Simulation summary

Measurements on unstrained TiO2 (anatase, I41/amd) find a band gap of 3.2 eV (bulk value). We ran r2SCAN on ramsdellite-type TiO2 (-1.5% strain applied along the [010] axis) and found that its computed band gap is 3.02 eV.

We ran HSE06+BSE on C8H6Br4 (space group P-1, no. 2) (under 8 GPa pressure) and found that its binding energy of the lowest direct exciton is 0.703 eV, its energy of the lowest bright exciton is 3.092 eV and its refractive index at 589 nm with excitons is 2.302.

When Fe4Co4N (space group I4/mmm, no. 139) (+1.2% [110]/[001] shear strain) is calculated with r2SCAN, the magnetic moment is 1.98 μB per atom.

When Cu6SbSn (space group P-6m2, no. 187) is calculated with PBEsol, the formation energy is 0.02 eV per atom.

When Rb2UBr6 (space group Fm-3m, no. 225) is calculated with LDA+U, the largest spin moment on one atom is 2.103 μB.

We ran PET-OMat-S (machine-learned potential) on TiFeSi (space group P63/mmc, no. 194) and found that its shear modulus (Hill average) is 25.85 GPa, its Young's modulus (Hill average) is 73.54 GPa, its elastic constant C11 is 242.1 GPa, its elastic constant C12 is 173.4 GPa, its elastic constant C13 is 121.3 GPa and its elastic constant C33 is 167.0 GPa.

We ran HSE06 on Y2Pt3PdAl2 (space group P3m1, no. 156) (uniaxial [0001] strain of -1.5%, laterally clamped) and found that its density of states within about 0.2 eV of the Fermi level is 0.445 states/eV per atom.

When rhombohedral BaBiO3 (-3% strain applied along the [0001] axis) is calculated with r2SCAN, the computed band gap is 0.42 eV.

When Al7N2P2As3 (space group Cm, no. 8) is calculated with r2SCAN (remark: doubtful), the electron effective mass is 0.32 electron masses.

When PtCo3B2 (space group Fmm2, no. 42) is calculated with r2SCAN, the density is 11.25 g/cm³, the mean distance to the nearest neighbour is 2.164 Å, the lattice constant a is 4.385 Å, the lattice constant b is 7.179 Å, the lattice constant c is 7.380 Å and the mean distance from the Pt site to its 15 nearest neighbours is 2.559 Å.

When MgCd2ZnS4 (space group P-42m, no. 111) is calculated with GAM, the static dielectric constant is 9.4.

We ran HSE03 on Ba2InSbP (space group P21/m) and found that its computed band gap is 0.00 eV.

We ran HSE06+D3 on N3Cl (space group Cmc21) (at 2 GPa) and found that its volume is 15.7 Å³ per atom.

When ScIn2Al2N5 (space group R3m, no. 160) is calculated with r2SCAN, the lattice constant a is 3.335 Å, the lattice constant c is 82.74 Å, the density is 4.984 g/cm³ and the mean distance to the nearest neighbour is 1.996 Å.

When Ba2CoNaN (space group P4/mmm) is calculated with PBEsol, the density of states within about 0.2 eV of the Fermi level is 0.500 states/eV per atom, the shear modulus (Hill average) is 25.11 GPa, the Young's modulus (Hill average) is 63.92 GPa, the elastic constant C11 is 85.32 GPa, the elastic constant C12 is 7.11 GPa and the elastic constant C13 is 17.85 GPa.

We ran PBEsol on TaW7 (space group C2/m, no. 12) and found that its volume is 15.9 Å³ per atom.